Computed values

crystal & symmetry & method & formation energy [eV per atom] \\
\hline
WMo7(P2O7)8 & P-1 & r2SCAN+U & -2.34 \\